Computed values

compound & system & functional & remark & energy relative to AbA BaaB stacking [meV per unit cell] & interlayer separation measured between the facing planes of atoms [Å] & ΔV (top vacuum − bottom vacuum) [mV] & in-plane rigid-layer mode frequency [cm⁻¹] & rigid-layer breathing mode frequency [cm⁻¹] \\
\hline
bilayer of GaSe-type Ga2SSe (Se-Ga-Ga-S from the bottom) on H-MoTe2 in AbA CbbC stacking & registry given bottom first, anions in caps, strained to a shared lattice constant a & LDA & not checked against measurements & 25.25 & 3.316 & -157.1 & 11.9 & 23.0 \\